Formula; Case; Functional; Remark; Minimum Mo–Mo bond length [angstrom]; Longest Mo–Mo bond [angstrom]; r(Mo_surf–Ti_ads) [angstrom]
bare Mo(110) slab; "surface Mo atom (bonded to 10 Mo, and to Ti of the adsorbate; level with the adsorbate-free surface's top heavy atom) beside the adsorbed product of the step TiCl3* → TiCl2* + Cl* (earlier: TiCl4 dissociates at its bond to Cl), coverage 0.89 per nm²"; r²SCAN+rVV10; the product may have lower forms; 2.62; 3.19; 2.53